DFT results

## Ag2B2SSe3 (space group P1, #1), P1 ordered phase, 50% dissimilar pairs
HSE06 results
calculated band-gap energy: 2.67 eV

## MoFe2Ni5 (space group I4/mmm, #139)
PBEsol results
remark: doubtful
magnetic moment per atom: 0.70 Bohr magnetons per atom

## TiCrIr6 (space group P4/mmm)
HSE06 results
magnetic moment per atom: 0.19 Bohr magnetons per atom

## NiTa2O6 (space group Cmmm, #65)
PBEsol results
remark: not the ground state
calculated band-gap energy: 0.17 eV

## SrSbS4 (space group P-1, #2)
PBEsol results
theoretical density: 3.779 g/cm3
mean nearest-neighbor separation: 2.435 angstrom
cell length a: 5.431 angstrom
lattice parameter b: 6.901 angstrom
lattice parameter c: 8.336 angstrom
mean Sb-site bond distance (CN = 4): 2.432 angstrom

## CrCo2PdN (space group P4/mmm, #123), uniaxially strained by +2.4% along [001], zero transverse strain
r²SCAN results
calculated band-gap energy: 0.00 eV

## Ca3PbSn2O9 (space group P-3m1, #164)
r²SCAN results
mh* (harmonic average over directions): 1.173 m₀

## Ta7V (space group Pmmm, #47), +1.6% equibiaxial strain in (100)
PET-OMat-S (machine-learned potential) results
average volume per atom: 17.9 A^3/atom